Calculated properties

Compound	Symmetry	Theory	Result
CuRh₄Ge₂	R-3m	DFT-r2SCAN	modulus of rigidity (G) 79.3 GPa; modulus of elasticity in tension 211 GPa; Poisson ratio 0.33; density ρ 10.4 g/cm^3; hydrostatic bulk modulus 210 GPa; A^U 0.03
MnBaAsO₆	P312	r²SCAN+U	lightness (L*) 40; CIE a* -5; color parameter b* -8; chroma C* 10
TaCaAsO₆	P-31c	DFT-r2SCAN	zz component of the Ca electric-field-gradient tensor in its principal axis system -0.83 ×10²¹ V/m²; EFG asymmetry (Ca) 0.00; unsigned quadrupole coupling constant (QCC) of Ca 0.817 MHz; frequency of the uppermost Ca NQR line 0.175 MHz; zz component of the Ta electric-field-gradient tensor in its principal axis system 21.2 ×10²¹ V/m²; EFG asymmetry (Ta) 0.00
Rh₆Sc₂C	Fm-3m	DFT-r2SCAN	mean atomic volume 13.9 A^3/atom